At the r2SCAN meta-GGA level, C_i near the SiO2/4H-SiC(0001) and (000-1) interfaces (structure model 3) (5.4 Å into the 4H-SiC from interface 2, the C face, (000-1), of 4H-SiC against SiO2, bonded to 1 C + 2 Si at charge +2, bonded to 4 Si at charge -2) (remark: one site in one model; the defect moves or rebonds away from this site; its depth differs with its charge; the same calculation in HSE06 missed its lab check) shows a transition level above valence band of 4H-SiC (-1/-2) of 2.60 eV.